Calculated properties

compound & symmetry & case & method & work function Φ [eV] \\
\hline
Pt$_3$Si(110) & C2/m & Pt$_2$Si-terminated, with Pt beneath & r2SCAN & 5.42 \\